At the rev-vdW-DF2 level, the band of the torsion of CH3 bonded to C (mixed with the skeletal bend at N bonded to two C and Si; rock of CH3 bonded to C; one mode per cell) at the reacting site after the step O-SiMe3* + SiH2(NEt2)2 → O-SiH2(NEt2)* + SiMe3(NEt2) (earlier: SiMe3(NMe2) binds at O-H and loses NMe2 as HNMe2) on (101)-oriented alpha-cristobalite SiO2 with 4.9 Q3 Si-OH surface sites per nm² (lateral cell size 1.6 nm²) (remark: not checked against measurements; the product may have lower forms; less sure, as it couples to atoms that were held) shows an infrared intensity (per cell, field normal to the surface) of 0.2 km/mol.